{"formula": "YCuSb2", "sg": "P4/nmm", "case": "(100) face, YCuSb2 termination above YCuSb2", "xc": "DFT (r2SCAN)", "tensile surface stress averaged over directions [N/m]": 1.0}
{"formula": "Cr", "sg": "Im-3m", "case": "(211) face, Cr termination above Cr", "xc": "DFT (r2SCAN)", "tensile surface stress averaged over directions [N/m]": -0.4}
{"formula": "orthorhombic SiSe2", "case": "(110) face, Se termination above Se and 2 Si", "xc": "r2SCAN+rVV10", "tensile surface stress averaged over directions [N/m]": -0.1}
{"formula": "Nb3SiC", "sg": "Cmcm", "case": "(130) face, Si termination above Nb", "xc": "DFT (r2SCAN)", "tensile surface stress averaged over directions [N/m]": 2.4}